At the r2SCAN+rVV10 level, rhombohedral CuInTe2 (R3m, #160) shows a volume-specific absorption cross-section σ_abs/V of a small sphere in H₂O (400–700 nm) of 7.6 μm²/μm³ and a volume-specific absorption cross-section σ_abs/V of a small sphere in H₂O (700–1350 nm) of 3.2 μm²/μm³.
At the DFT (r2SCAN) level, ScNiSb (P63/mmc) shows a volume-specific absorption cross-section σ_abs/V of a small sphere in H₂O (400–700 nm) of 16 μm²/μm³ and a volume-specific absorption cross-section σ_abs/V of a small sphere in H₂O (700–1350 nm) of 7.0 μm²/μm³.